Calculated properties

Within LDA, Sr3Si2P4 (space group C2/c) is found to have an effective mass of electrons of 0.40 mₑ.
La2TiO5 (space group Pnma) (-1% biaxial strain in the (001) plane) was studied in r²SCAN, where its effective mass of electrons equals 2.15 mₑ.
SrAl2TiO6 (space group R32) was studied in GGA-PBE, where its effective mass of electrons equals 1.33 mₑ.
Sr2PbSnO6 (space group C2/m) was studied in GGA-PBE, where its effective mass of electrons equals 0.43 mₑ.
Within GGA-PBEsol, Ga3InN4 (space group Cm) is found to have an effective mass of electrons of 0.12 mₑ.
Within GGA-PBE, B3NP2 (space group P3m1) (-0.75% uniaxial strain along [11-20]) is found to have an effective mass of electrons of 0.42 mₑ.
Within r²SCAN, MgCo3O4 (space group Amm2) (remark: not the ground state) is found to have an effective mass of electrons of 0.28 mₑ.
W3MoSe6Te2 (space group Pmm2) (-2% uniaxial strain along [001]) was studied in PBE+D3(BJ) (remark: doubtful: the k-points may have missed a band edge, or a crossing of bands), where its effective mass of electrons equals 0.61 mₑ.
InScO3 (space group R32) was studied in SCAN, where its effective mass of electrons equals 0.36 mₑ.
Within LDA, NaICl2 (space group R-3m) is found to have an effective mass of electrons of 0.71 mₑ.
Within GGA-PBE, GaAlBN3 (space group P3m1) is found to have an effective mass of electrons of 0.36 mₑ.
Within GGA-PBEsol, CdSb2 (space group Pna21) is found to have an effective mass of electrons of 0.11 mₑ.
Within GGA-PBE, PbMg3S4 (space group R3m) (at 2 GPa) is found to have an effective mass of electrons of 0.79 mₑ.
WMoSe2Te2 (space group P-6m2) (+1.5% biaxial strain in the (0001) plane) was studied in revPBE (remark: doubtful: the gap is so narrow that the bands may be inverted), where its effective mass of electrons equals 0.63 mₑ.
Li3SrGaTe4 (space group P-43m) was studied in GGA-PBEsol, where its effective mass of electrons equals 0.27 mₑ.
Within GGA-PBEsol, LaLuIn2O6 (space group I-42m) is found to have an effective mass of electrons of 0.31 mₑ.
W3MoSe4Te4 (space group Pm) (+2.4% uniaxial strain along [100], other dimensions held) was studied in rev-vdW-DF2, where its effective mass of electrons equals 0.55 mₑ.
LaGeNO2 (space group I212121) was studied in SCAN, where its effective mass of electrons equals 0.35 mₑ.
Within rev-vdW-DF2, Ge4SSe3 (space group Pm) (+1% biaxial strain in the (001) plane, other dimensions held) is found to have an effective mass of electrons of 0.26 mₑ.
Na2HCl (space group P4/mbm) was studied in GGA-PBEsol, where its effective mass of electrons equals 0.45 mₑ.
defect chalcopyrite mercury thiogallate (space group I-4) was studied in SCAN, where its effective mass of electrons equals 0.21 mₑ.
GaAl2N3 (space group P3m1) (+1.5% shear strain between [11-20] and [1-100]) was studied in PBEsol+D3 (remark: doubtful), where its effective mass of electrons equals 0.37 mₑ.
PbSnCl4 (space group C2/m) was studied in WC, where its effective mass of electrons equals 0.78 mₑ.
high-temperature clinoenstatite (MgSiO3) (space group C2/c) (-1% biaxial strain in the (010) plane) was studied in GGA-PBE, where its effective mass of electrons equals 0.41 mₑ.